{"formula": "NiCo3Si8", "sg": "I4/mmm", "xc": "PBEsol", "DOS near EF (about ±0.4 eV) [states/eV per atom]": 0.269}